Simulation summary

r²SCAN gives HfTaFe2 (P4/mmm) an interband ε2 (3 eV) of 21 and an interband ε2 (5 eV) of 12.
r²SCAN predicts that CaAu2Al3 (C2/m) has an interband ε2 (3 eV) of 13 and an interband ε2 (5 eV) of 4.9.
r²SCAN gives Ti2MnPt (P4/mmm) an interband ε2 (3 eV) of 25 and an interband ε2 (5 eV) of 11.
r²SCAN predicts that BaPdGeSi2 (I4mm) has an interband ε2 (0.5 eV) of 71, an interband ε2 (0.75 eV) of 36, an interband ε2 (1 eV) of 37, an interband ε2 (1.25 eV) of 18, an interband ε2 (1.5 eV) of 12 and an interband ε2 (2 eV) of 13.
r²SCAN gives CaLaPd2P2 (P63/mmc) an interband ε2 (3 eV) of 11 and an interband ε2 (5 eV) of 7.2.
r²SCAN gives LaNi2Zn5 (Immm) an interband ε2 (3 eV) of 11 and an interband ε2 (5 eV) of 6.1.
r²SCAN gives PdPtCuIn (I-4m2) an interband ε2 (0.5 eV) of 34, an interband ε2 (0.75 eV) of 17, an interband ε2 (1 eV) of 15, an interband ε2 (1.25 eV) of 15, an interband ε2 (1.5 eV) of 16 and an interband ε2 (2 eV) of 15.
r²SCAN predicts that TaNb3C2As2 (P3m1) has an interband ε2 (0.5 eV) of 16, an interband ε2 (0.75 eV) of 24, an interband ε2 (1 eV) of 40, an interband ε2 (1.25 eV) of 35, an interband ε2 (1.5 eV) of 29 and an interband ε2 (2 eV) of 21.